Computed values

formula & system & method & remark & desorption energy of the gaseous product [eV] \\
\hline
OH-terminated a-SiO$_2$, 4.1 OH/nm² & etch step (*O)2Si(OH)2 + HF(g) → (*O)2SiF(OH) + H2O(g) (HF replacing OH, with a neighbouring group of the surface as the proton's relay), at a site where one Si atom starts bonded to O at 1.60, O at 1.63, O at 1.64, O at 1.64 Å, 1.45 nm² cell & ωB97M-V//r²SCAN+rVV10 & not checked against measurements; a better way to the gas may need less; one patch of a glass that a learned potential made; one site of one small amorphous model; the surface is metastable, as it has a lower form & 0.28 \\